First-principles data

Ag2Ga2STe3 (C2, no. 5) by DFT-PBEsol → θ_D^el 197.2 K
K2LiAgTiS4 (P1) by MACE-MPA-0+D3(BJ) (machine-learned potential) → θ_D^el 233.9 K
Cu4C4N4SeS3 (R3m, no. 160) by PET-OMat-S (machine-learned potential) → θ_D^el 307.7 K
CsKZn2As2 (P-3m1, no. 164) by DFT-PBEsol → θ_D^el 248.9 K
BaAg2InSn (Imm2, no. 44) by DFT-PBEsol → θ_D^el 177.5 K
ScIn3GaN5 (R3m, no. 160) by DFT-PBEsol → θ_D^el 407.6 K
SrPdIn4 (Cmcm) by DFT-HSE06 → θ_D^el 222.9 K
Ti3Cu2Al4 (C2/m, no. 12) by DFT-PBEsol → θ_D^el 576.4 K
K4Pd2TeSe3 (Cm) by DFT-HSE06 → θ_D^el 170.5 K
CaNiPd3Ga6 (P-6m2, no. 187) by PET-OMat-S (machine-learned potential) → θ_D^el 234.0 K
Mg2Pb3S4Se (R-3m, no. 166) by DFT-PBEsol → θ_D^el 264.3 K
Ba2Mg5Ag5 (Pmmm, no. 47) by SevenNet-0 (machine-learned potential) → θ_D^el 209.9 K
Cu2InSe2S (Cc, no. 9) by DFT-PBEsol → θ_D^el 234.3 K
La3AlS6 (R3, no. 146) by DFT-r2SCAN → θ_D^el 261.0 K
Ti2NiPtGe2 (P-4m2, no. 115) by DFT-PBEsol → θ_D^el 392.2 K
chromium tetraboride (Immm, no. 71) by DFT-HSE06 → θ_D^el 1367 K
WCoRh7 (Fmm2, no. 42) by MACE-MPA-0 (machine-learned potential) → θ_D^el 462.1 K
Mg6Sc6Zr2Ti (Fmmm, no. 69) by SevenNet-0 (machine-learned potential) → θ_D^el 246.1 K
Sn4GeSiC2 (Pm, no. 6) by PET-OMat-S (machine-learned potential) → θ_D^el 204.9 K
InBP2 (P3m1, no. 156) by DFT-PBEsol → θ_D^el 371.0 K
Cs6GaBAs4 (C2) by DFT-r2SCAN → θ_D^el 99.08 K
Hf2PdCu (P4/mmm, no. 123) by DFT-PBEsol → θ_D^el 226.9 K
Sc3Ir2Ga4 (C2/m, no. 12) by DFT-PBEsol → θ_D^el 332.1 K
Pd3Au4 (Immm, no. 71) by DFT-PBEsol → θ_D^el 227.4 K